Simulation summary

Formula & System & Method & Mean separation of the defect's aluminum atom from 3 neighbouring oxygen atoms [angstrom] & d(O–O) at the defect [angstrom] \\
\hline
low quartz (SiO$_{2}$) & Mg–Al defect pair (Mg$_\text{Si}$–Al$_\text{Si}$), q = -1, point group C1 & RPBE at r2SCAN's lattice & 1.726 & 1.536 \\